{"compound": "In3Sb2", "space_group": "No. 164", "method": "HSE03", "V/N [A^3/atom]": 31.0}
{"compound": "BeMg3O4", "space_group": "No. 186", "method": "PET-OMAD-S (machine-learned potential)", "V/N [A^3/atom]": 10.5}
{"compound": "BaNiF6 (barium hexafluoronickelate(IV))", "space_group": "No. 166", "system": "-1% uniaxial strain along [1-100]", "method": "DFT-PBEsol", "V/N [A^3/atom]": 13.3}
{"compound": "CaH6Mg2", "space_group": "No. 123", "system": "+1.6% biaxial strain in the (110) plane", "method": "PET-MAD-S 1.6 (machine-learned potential)", "V/N [A^3/atom]": 12.1}
{"compound": "AgCuLa4Mg6", "space_group": "No. 42", "method": "BEEF-vdW", "V/N [A^3/atom]": 27.2}
{"compound": "Ge2Pt2STe", "space_group": "No. 4", "method": "DFT-r2SCAN", "V/N [A^3/atom]": 19.1}
{"compound": "Ru2SiV", "space_group": "No. 225", "system": "at 7.5 GPa", "method": "SevenNet-0 (machine-learned potential)", "remark": "not the ground state", "V/N [A^3/atom]": 12.8}
{"compound": "Bi4Ga3InS4", "space_group": "No. 1", "method": "r2SCAN+D3(BJ)", "V/N [A^3/atom]": 27.9}